## GeSb2Te4 in R-3m, Sn substituting for Sb, 1 in 8
PET-OMat-S (machine-learned potential) results
substitutional energy: -0.29 eV

## MnCoNi6 in P4/mmm
PBE+rVV10L results
N(E) within ~0.4 eV of EF: 1.167 states/eV per atom
DOS spin polarization near EF: -45.62 %
maximum spin magnetic moment on a single atom: 3.254 Bohr magnetons

## Mg4ZrGeO8 in I-4
MACE-MPA-0+D3(BJ) (machine-learned potential) results
cell volume per atom: 13.2 A^3/atom

## Fe3Sn in P63/mmc, (0001) surface, 6.4 Å film
WC results
maximum spin magnetic moment on a single atom: 2.419 Bohr magnetons

## TaNbN(100) in P4/nmm, 4.7 Å thick layer
DFT (PBEsol) results
work function Φ: 3.88 eV

## NiAl(001) in Pmmn, 10.2 Å thick layer
EAM (force field) results
surface energy per unit area: 1.70 J/m^2

## Ti2S2Se in P-3m1, sheet, 2-layer
PBE+D3(BJ) results
cleavage energy: 0.43 J/m^2

## Pd(111) in Fm-3m, 8.9 Å thick layer
DFT (PBE) results
N(E) within ~0.2 eV of EF: 2.369 states/eV per atom